First-principles data

hybrid DFT (HSE06) gives V3GaN [Cmcm] a density of states within about 0.4 eV of the Fermi energy of 0.477 states/eV per atom.

DFT (PBEsol) predicts that FeSn4 [I4/mmm] has a density of states within about 0.4 eV of the Fermi energy of 0.623 states/eV per atom, a G_VRH of 44.64 GPa, a Young's modulus (Voigt–Reuss–Hill average) of 112.3 GPa, a Γ-point frequency of the computational cell's topmost phonon branch of 228.8 1/cm, a Hill-averaged Poisson ratio of 0.258 and a speed of sound (longitudinal, polycrystalline) of 4.178 km/s.